r²SCAN ΔSCF on r²SCAN+rVV10 geometries run on bare (001) surface of C54-TiSi2, surface Ti atom (bonded to 8 Si, and to 2 N of the adsorbate; 1.8 Å below the adsorbate-free surface's top heavy atom) beside intact adsorbed N2, coverage 0.64 per nm² (remark: its lab check passed, but had no case like this; the thin slab distorts; the surface is metastable, as it has a lower form; a bond of the surface opens) finished: Ti 2p3/2 binding energy shift relative to the substrate peak = 0.83 eV, initial-state contribution to the Ti 2p3/2 core-level shift relative to the substrate peak = 1.03 eV, final-state component of the Ti 2p3/2 CLS (referenced to the substrate line) = -0.20 eV
RPBE ΔSCF on r²SCAN+rVV10 geometries run on bare TiN (100) substrate, surface Ti atom (bonded to 5 N, and to C of the adsorbate; 0.1 Å below the adsorbate-free surface's top heavy atom; one of 2 alike) beside intact adsorbed AlMe3, coverage 0.86 per nm² (remark: its lab check passed, but had no case like this) finished: Ti 2p3/2 binding energy shift relative to the substrate peak = 0.06 eV